compound & space group & case & theory & remark & result \\
\hline
Ag2Cu2NiPdSn2 & Pm & 2 + 2 superlattice & PET-OMat-S (machine-learned potential) & - & V/N 16.1 Å³/atom \\
Cl2I2KLi2Na & #160 & SL with (m, n) = (1, 1) & PW91 & doubtful: it includes the strain energy of another functional's geometry & ΔE_f -1.61 eV/atom \\
C2CdO6Zn & #155 & SL with (m, n) = (2, 2) & HSE06@PBE & - & theoretical VBM–CBM gap 5.15 eV \\
AsIS & #62 & - & PET-OMat-S+D3(BJ) (machine-learned potential) & - & largest normal-mode wavenumber at the simulation cell's Brillouin-zone center 364.9 cm-1 \\